| compound | symmetry | case | functional | result | observed |
|---|---|---|---|---|---|
| Sr3LaSi8 | No. 115 | spin-orbit: if heavy | isotropic Eliashberg theory in r²SCAN | superconducting T_c within the isotropic approximation to Eliashberg theory 0.5 K | - |
| Ga3GeTe2 | No. 160 | spin-orbit: if heavy | Eliashberg theory (on r²SCAN's linear response, with PBEsol's spin-orbit correction) | superconducting T_c within the isotropic approximation to Eliashberg theory 0.9 K; T_c (anisotropic Eliashberg, r2SCAN, any SOC correction included) 1.1 K; electron-phonon coupling parameter λ_el-ph 0.53; α²F-weighted log-average phonon energy from r2SCAN, including any correction for SOC 10.2 meV; Sommerfeld coefficient γ (r2SCAN, SOC-corrected where applicable) 5.42 mJ/(mol K²); intrinsic London penetration depth from r²SCAN, with any correction for spin-orbit coupling 92 nm | - |
| Li2CuSi | No. 216 | spin-orbit: if heavy | isotropic Eliashberg theory in r²SCAN | superconducting T_c within the isotropic approximation to Eliashberg theory 0.0 K | - |
| BeNbTe | Cmcm | - | isotropic Eliashberg theory in PBEsol | superconducting T_c within the isotropic approximation to Eliashberg theory 9.4 K | - |
| HfTa2Nb4 | No. 139 | - | isotropic Eliashberg theory in r²SCAN | superconducting T_c within the isotropic approximation to Eliashberg theory 16.7 K | - |
| YZr2N3 | No. 139 | - | isotropic Eliashberg theory in r²SCAN | superconducting T_c within the isotropic approximation to Eliashberg theory 8.2 K | - |
| ScNb4C4N | No. 139 | spin-orbit: if heavy | isotropic Eliashberg theory in r²SCAN | superconducting T_c within the isotropic approximation to Eliashberg theory 14.1 K | - |
| Sc2H2S | No. 164 | spin-orbit: if heavy | isotropic Eliashberg theory in r²SCAN | superconducting T_c within the isotropic approximation to Eliashberg theory 0.0 K | - |
| SrIr2As2 | No. 129 | spin-orbit: if heavy | Eliashberg theory (on r²SCAN's linear response, with PBEsol's spin-orbit correction) | superconducting T_c within the isotropic approximation to Eliashberg theory 0.4 K; T_c (anisotropic Eliashberg, r2SCAN, any SOC correction included) 0.4 K; electron-phonon coupling parameter λ_el-ph 0.43; α²F-weighted log-average phonon energy from r2SCAN, including any correction for SOC 12.5 meV; Sommerfeld coefficient γ (r2SCAN, SOC-corrected where applicable) 5.99 mJ/(mol K²); intrinsic London penetration depth from r²SCAN, with any correction for spin-orbit coupling 67 nm | - |
| Ba3Au4Al4 | Immm | spin-orbit: if heavy | Eliashberg theory (on r²SCAN's linear response, with PBEsol's spin-orbit correction) | superconducting T_c within the isotropic approximation to Eliashberg theory 1.7 K; T_c (anisotropic Eliashberg, r2SCAN, any SOC correction included) 1.9 K; electron-phonon coupling parameter λ_el-ph 0.66; α²F-weighted log-average phonon energy from r2SCAN, including any correction for SOC 8.0 meV; Sommerfeld coefficient γ (r2SCAN, SOC-corrected where applicable) 25.08 mJ/(mol K²); intrinsic London penetration depth from r²SCAN, with any correction for spin-orbit coupling 82 nm | - |
| Al3Ti4N7 | No. 156 | - | isotropic Eliashberg theory in PBEsol | superconducting T_c within the isotropic approximation to Eliashberg theory 10.0 K | - |
| TiNb2 | No. 164 | - | isotropic Eliashberg theory in r²SCAN | superconducting T_c within the isotropic approximation to Eliashberg theory 11.9 K | TiNb2 (Im-3m): superconducting temperature 9.3 K |